Simulation summary

SrIn2Si2 in #139
functional: r2SCAN+D4
remark: doubtful: it includes the strain energy of another functional's geometry
formation energy: -0.1 eV atom⁻¹

BAl5P6 in #8
functional: PET-OMAD-S (machine-learned potential)
bulk modulus K: 89 GPa